Within a mean-field microkinetic model on r²SCAN+rVV10//rev-vdW-DF2 (worse than guessing on published processes), thermal ALD growth of Al₃Sc on aluminum/scandium-terminated Al₃Sc(111) by successive exposures to Sc(N,N'-dimethylacetamidinate)3, AlI₃ and then H₂ (doses: 10 Pa for 2 s then 100 Pa for 10 s then 100 Pa for 10 s, with 5 s purges, Me-amd: N,N'-dimethylacetamidinate) (remark: this model missed its lab check; the precursor already loosens a ligand as it lands; the model has no sink for the precursor's carbon, so any that stays limits growth; saturation is unsure, as dense layers rebuild the surface; etching, with solid AlN favoured; that may be false, as this functional puts deposition too far uphill) is found to have a net Al deposition per ALD cycle at 400 °C of -1.7 atoms/nm² and a net Sc deposition per ALD cycle at 400 °C of -0.56 atoms/nm².
An In atom (with a share of the trapped electrons; neighbours O at 2.10, 2.14 and 2.21 Å; nearest metal Zn at 2.63 Å; 4.96 Å from the defect) at interstitial H (charge -1; as a hydroxyl; nearest metals Zn at 2.4 Å, In at 2.7 Å, Ga at 3.0 Å, Zn at 3.4 Å and Zn at 4.0 Å) in low-density a-InGaZnO₄ (ρ = 4.75 g/cm³) was studied in LAK on r²SCAN geometries (remark: such values missed their lab check, which had only other elements; a learned potential made the glass; metals trap two of the electrons, and in HSE06 such forms are almost never as stable as charge +1; includes a lasting rearrangement of the glass), where its ¹¹⁵In C_Q equals -332 MHz and its quadrupolar asymmetry equals 0.23.
Within ωB97M(2) with measured sublimation enthalpies, the reaction IrCl(CO)3(g) + 1/2 H2(g) → Ir(s) + 3 CO(g) + HCl(g) (remark: the same calculation in ωB97M-V missed its lab check) is found to have a reaction enthalpy at 298 K of 1.80 eV.
An O atom (neighbours Ga at 1.82 Å (which has 4 O), Ga at 1.90 Å (4 O), In at 2.25 Å (5 O), In at 2.56 Å (7 O); 2.57 Å from the defect) at an O vacancy (charge +2; the missing O was bonded to 2 In and 1 Ga; nearest metals Ga at 2.5 Å, In at 2.5 Å, In at 2.6 Å, Ga at 2.7 Å and In at 3.4 Å) in amorphous InGaO_x (In/Ga = 1/1) was studied in r²SCAN with a full core hole (remark: such values missed their lab check; a learned potential made the glass), where its O K-edge absorption onset shift relative to the same atom without the defect equals -0.06 eV and its change in oxygen K-edge X-ray absorption centroid energy from that of the same atom without the defect equals -0.22 eV.
Within r²SCAN+rVV10, the band of the antisymmetric deformation of CH3 bonded to C (2 modes per cell) at the reacting site after the step O-H* + Si(nPr)(OMe)3 → O-Si(nPr)(OMe)2* + MeOH on a-SiO₂ surface at a coverage of 4.1 OH/nm² (slab model with a cell area of 1.5 nm²) (remark: such values missed their lab check in r2SCAN+rVV10; one small patch, and a learned potential made the glass; the product may have lower forms) is found to have an intensity-weighted mean harmonic frequency of 1491 cm^-1 and a harmonic frequency with H replaced by D of 1079 cm^-1.
Within r²SCAN+rVV10, the reaction 1/2 N2(g) → N(surface) on bare Mo(110) following nitrogen adsorption, 4.8 × 10¹⁴ cm⁻² N added (in-plane supercell area: 0.84 nm2) (remark: this method missed its lab check) is found to have a mean energy of reaction for building up this coverage from zero of -2.02 eV and an interval-averaged reaction energy (coverage from 3.6/nm² to the current coverage) of -1.92 eV.
Within r²SCAN, hexagonal layered GaN with the atomic layers fixed flat (ε_xx = ε_yy = -1% referred to the wurtzite phase's (0001) plane) (remark: not checked against measurements) is found to have a unit-cell edge length a of 3.152 Å and a c-axis length of 5.251 Å.
rutile TiO₂ with 1 Ti replaced by Sn in a supercell of 8 formula units (film orientation: (001), biaxial strain: 0%, SG: C2/m) was studied in DD-PBE0 on r²SCAN+rVV10 geometries (remark: not checked against measurements), where its calculated bandgap energy equals 3.21 eV.
Within r²SCAN, O at an interstitial site in amorphous Ga-Zn oxide (Ga:Zn = 1:5 at. ratio) (site relaxing to a peroxide at q = 0, d(O–Zn) = 1.94, 2.00 Å on the first O and 1.96, 1.97 Å on the second, E_F = E_CBM, μ_O = ½E(O₂)) (remark: a learned potential made the glass; not checked against measurements, and a related check on crystals missed; one site in one model) is found to have an E^f (q = 0) of 0.62 eV and an E^f (q = -2) of -1.20 eV.
A Zn atom (bonded to 4 O; 3.40 Å from the defect) at an O vacancy holding one H (charge +1; as H on metal; the missing O was bonded to 1 Ga and 3 Zn; nearest metals Ga at 1.7 Å, Zn at 1.9 Å, Zn at 2.5 Å, Zn at 2.6 Å and Zn at 3.2 Å) in amorphous In-Ga-Zn oxide (In:Ga:Zn = 1:1:4) was studied in r²SCAN (remark: such values missed their lab check; a learned potential made the glass; includes a lasting rearrangement of the glass), where its C_Q (e²qQ/h) of ⁶⁷Zn equals 18.4 MHz and its quadrupolar asymmetry equals 0.77.
A C atom (bonded to H, N and C; one of 2 alike) of intact adsorbed pyridine on amorphous HfO2 with 6.7 OH per nm² (coverage 0.84 per nm²) was studied in r²SCAN ΔSCF on r²SCAN+rVV10 geometries (remark: its lab check passed, but had no case like this; one small patch, and a learned potential made the glass), where its C 1s XPS peak position on a binding-energy scale zeroed at the adsorbate-free surface's vacuum level and calibrated with one measured line equals 290.50 eV.
The reaction Mo(C6H6)2 → Mo(C6H6)* + C6H6* at a full inhibitor layer of butanethiol (bound by BuSH → C4H9* + S* + ½ H2; 2.7 per nm²) on clean (110) facet of W (1.48 nm² periodic slab model) was studied in r²SCAN+rVV10 (remark: not checked against measurements; a structure isn't fully relaxed; from a constrained structure, not a true saddle; the inhibitors move aside, over an unknown barrier), where its transition-state level, with the zero of energy at the separated reactants equals 1.31 eV and its change in transition-state energy due to the inhibitor (inhibited − uninhibited, most favorable site on each) equals 5.01 eV.
Y on Zr's site in ZrSiO4 (space group I41/amd) (in its lowest form at each charge) was studied in DD-r²SCAN (remark: not checked against measurements), where its Ω_rel at q = 0 equals 9.4 Å^3.
GaMe3 adsorbed on Si(111), with one H on each top Si atom (molecular adsorption, coverage 0.87 nm⁻²) was studied in r²SCAN+rVV10, where its adsorption-induced deformation energy of the surface equals 0.01 eV, its molecular deformation energy on adsorption equals 0.02 eV, its adsorbate-surface interaction energy relative to the deformed fragments equals -0.40 eV and its adsorption energy contribution from nonlocal vdW correlation equals -0.25 eV.
the gas-phase ion-pair formation e⁻ + SnH3(OSiMe3) → SnH3⁻ + OSiMe3⁺ (rearranged) + e⁻ was studied in PBE0-D3(BJ)//ωB97X-D3(BJ) (remark: not checked against measurements), where its E_th (thermochemical, 0 K) equals 8.08 eV.
Within a collision-limit estimate on ωB97M(2)//PBE0-D3(BJ), the gas-phase reaction SnF2 → SnF + F (remark: not checked against measurements; spin-orbit coupling is treated only roughly) is found to have a log₁₀ of the upper-bound high-pressure-limit rate coefficient in s⁻¹ at 200 °C of -39.9, a log₁₀ of the upper-bound high-pressure-limit rate coefficient in s⁻¹ at 300 °C of -30.1 and a log₁₀ of the upper-bound high-pressure-limit rate coefficient in s⁻¹ at 400 °C of -23.3.
Within transition-state theory on r²SCAN+rVV10, MoO2Br2 adsorbed on a full inhibitor layer of bis(dimethylamino)dimethylsilane (bound by SiMe2(NMe2)2 + H* → SiC4H12N* + C2H7N; 1.8 per nm²) on amorphous Al₂O₃ with 7.2×10¹⁴ OH/cm² (cell footprint 1.11 nm², gas pressure set to 10 Pa) (remark: not checked against measurements; one patch of a glass that a learned potential made; the slab has a lower form; with estimated vibrations) is found to have a log10 of the equilibrium fractional coverage by the intact molecule at 400 °C, ignoring reactions of -4.2.
Within r²SCAN+rVV10, an antipolar Pbca ZrO₂ (211) slab in vacuum (5 cation layers) (10.1 × 5.3 × 5.1 Å cell setting, +3% equibiaxial strain, adsorbate-free) (remark: not checked against measurements) is found to have a mean d(M–O_2c) at the surface of 2.02 Å, a mean net Bader charge of surface O coordinated to 2 metal atoms of -1.28 e, a mean d(M–O_3c) at the surface of 2.17 Å, a mean net Bader charge of surface O coordinated to 3 metal atoms of -1.34 e, a mean d(M–O_4c) at the surface of 2.23 Å and a mean net Bader charge of surface O coordinated to 4 metal atoms of -1.36 e.
gaseous GeMe2(OH)2⁺ (doublet, cation of: dihydroxydimethylgermane) was studied in ωB97X-D3(BJ), where its Hirshfeld atomic charge of Ge equals 0.67 e, its min. Hirshfeld charge per Me ligand equals 0.14 e, its q_max (Hirshfeld, single CH3 ligand) equals 0.31 e, its Hirshfeld charge per hydroxo ligand equals -0.05 e, its Hirshfeld ρ_s(Ge) equals 0.12 and its lowest spin population on any one methyl ligand from Hirshfeld analysis equals 0.09.
Cl-decorated O vacancy near the interface of amorphous SiO₂ on amorphous InGaZnO₄ (0.7 Å into the a-InGaZnO₄ from interface 2) was studied in HISS (remark: one site in one model; a lower structure may be missing; not checked against measurements), where its ΔE_pass relative to Cl₂ molecules, E_F at mid-gap of a-InGaZnO₄ (negative = exothermic) equals 0.38 eV and its reaction energy of passivation by HCl with release of 1/2 H₂, Fermi level at midgap of amorphous InGaZnO₄ (negative = exothermic) equals 1.40 eV.
(V, N)-codoped HfO₂ in the antipolar Pbca structure (3.12% cation and 1.56% anion substitution, respectively) (stress-free, Hf₃₁VO₆₃N SQS supercell, one configuration) was studied in DFT-LDA (remark: not checked against measurements), where its energy relative to the polar orthorhombic Pca2_1 phase equals -17.0 meV per formula unit.
perovskite-structured BaSnO₃ (film orientation: (001), biaxial strain: -2%, SG: I4/mcm) was studied in r²SCAN+rVV10 (remark: not checked against measurements), where its average Ba–ligand bond length equals 2.883 Å, its shortest nearest-neighbour bond length at Ba sites equals 2.846 Å, its effective coordination number of Ba equals 11.9, its greatest distance of any Ba atom from its ideal site equals 0.00 Å, its average Sn–ligand bond length equals 2.041 Å and its shortest nearest-neighbour bond length at Sn sites equals 2.021 Å.
Within RPBE//rev-vdW-DF2, SiI3 adsorbed on Si/Ti-terminated Ti5Si3(0001) (remark: the same calculation in rev-vdW-DF2 missed its lab check; its magnetic state may differ from rev-vdW-DF2's; the program warned about an electronic state; some starts fell apart, so it may be short-lived) is found to have a formation energy relative to HI(g), SiH₄(g) and H₂(g) of -3.83 eV.
a 180° ferroelectric domain wall lying in the (112̄0) plane of wurtzite Al₀.₆₆₇Y₀.₃₃₃N (armchair IDB, one random alloy configuration, 240 sites) was studied in HSE06 on r²SCAN+rVV10 geometries (remark: not checked against measurements), where its domain wall energy per unit area equals 199 mJ/m² and its mean domain-wall motion barrier (rigid planar wall, one step) equals 170 mJ/m².
Within scalar-relativistic r²SCAN, the isolated neutral Br–Nb diatomic system (lowest-energy electronic solution found) is found to have a HOMO energy at 0.3 Å of -3.81 eV, a HOMO energy at 0.35 Å of -5.89 eV, a HOMO energy at 0.4 Å of -5.66 eV, a HOMO energy at 0.45 Å of -5.16 eV, a HOMO energy at 0.5 Å of -3.94 eV and a HOMO energy at 0.6 Å of -3.72 eV.
Within r²SCAN with semicore states, an O atom (bonded to 3 In and 1 Zn at 1.93 to 2.22 Å) in amorphous InGaZnO_x (In/Ga/Zn molar ratio 5/1/3) (undefected host, quenched structure no. 2) (remark: such values missed their lab check; a learned potential made the glass) is found to have a nuclear quadrupole coupling constant C_Q of ¹⁷O of 1.20 MHz.
Within a collision-limit estimate on CCSD(T)//PBE0-D3(BJ), the gas-phase reaction TiBr(NMe2)3 → Ti(NMe2)3 + Br (remark: not checked against measurements) is found to have a log₁₀ of the upper-bound high-pressure-limit rate coefficient in s⁻¹ at 200 °C of -30.4, a log₁₀ of the upper-bound high-pressure-limit rate coefficient in s⁻¹ at 300 °C of -22.1 and a log₁₀ of the upper-bound high-pressure-limit rate coefficient in s⁻¹ at 400 °C of -16.3.
the intrinsic stacking fault on the (111) plane of an fcc Cu₀.₈₃₃Al₀.₁₆₇ random solid solution (no solute enrichment or depletion) was studied in RPBE on r²SCAN geometries (remark: the same calculation in r2SCAN missed its lab check), where its stacking fault energy equals -6.5 mJ/m².
A Ga atom (bonded to 4 O; 2.77 Å from the defect) at an O vacancy (charge +2; the missing O was bonded to 1 In, 1 Ga and 1 Zn; nearest metals Zn at 1.7 Å, Ga at 2.0 Å, In at 2.3 Å, Ga at 2.6 Å and Ga at 2.8 Å) in amorphous In-Ga-Zn oxide (In:Ga:Zn = 1:3:2) was studied in LAK on r²SCAN geometries (remark: such values missed their lab check; a learned potential made the glass), where its ⁷¹Ga quadrupole coupling constant (C_Q) equals -17.9 MHz.
Within GGA-PBEsol, Cl at a (101̄1)[12̄10] STGB in hcp Ru (number of solute atoms per unit GB area = 1.52 nm⁻²) (remark: the same calculation in r2SCAN missed its lab check) is found to have a segregation energy at the most stable site, relative to the most stable site in bulk Ru (negative = bound) of -0.71 eV.
Within scalar-relativistic PBE0, the isolated neutral In–Ir diatomic system (lowest state found, E(AB) − E(A) − E(B)) (remark: not checked against measurements; lacks spin-orbit coupling, which matters here) is found to have a pair potential V(r) at r = 1.8 Å of 6.574 eV, a pair potential V(r) at r = 2 Å of 0.529 eV, a pair potential V(r) at r = 2.2 Å of -1.762 eV and a pair potential V(r) at r = 2.4 Å of -2.573 eV.
the gas-phase dissociative electron attachment e⁻ + AlMeBr2 → AlMeBr⁻ + Br was studied in ωB97M-V//ωB97X-D3(BJ) (remark: not checked against measurements), where its E_th (thermochemical, 0 K) equals 2.66 eV.